First-principles data

* Ga6In2AsSe7 [P1, no. 1], far pair: PET-OMat-S+D3(BJ) (machine-learned potential) E_int of the pair (< 0 for attraction) 0.199 eV
* zirconium tungsten boride (ZrW6B7) [C2/c, no. 15], far pair: DFT (PBEsol) (remark: doubtful) E_int of the pair (< 0 for attraction) 0.034 eV
* Pb6SbSnS8 [P1], far pair: r2SCAN meta-GGA (remark: doubtful: it includes the strain energy of another functional's geometry) E_int of the pair (< 0 for attraction) -0.030 eV
* indium iron selenide (In7FeSe8) [P3m1, no. 156], close pair: r²SCAN+D3(BJ) (remark: doubtful: the run may have ended in a false, metastable or unconverged electronic or spin state) E_int of the pair (< 0 for attraction) 0.069 eV
* Ir14PtAl3 [Pm], close pair: PET-OMat-S (machine-learned potential) E_int of the pair (< 0 for attraction) 0.123 eV
* Bi5Pd6AsSb2 [P1, no. 1], middle pair: DFT (PBEsol) (remark: doubtful: the cells may differ in a second way, such as a distortion that only some of them made, so their differences needn't come from the stated change) E_int of the pair (< 0 for attraction) -0.178 eV
* Al4BaSeS6 [P1, no. 1], far pair: r²SCAN+SOC (remark: doubtful: it includes the strain energy of another functional's geometry) E_int of the pair (< 0 for attraction) -0.023 eV
* Mn-Fe-Al compound Mn7FeAl8 [I4/mmm, no. 139], close pair: PET-OMat-S (machine-learned potential) (remark: doubtful: the cells may differ in a second way, such as a distortion that only some of them made, so their differences needn't come from the stated change) E_int of the pair (< 0 for attraction) -0.046 eV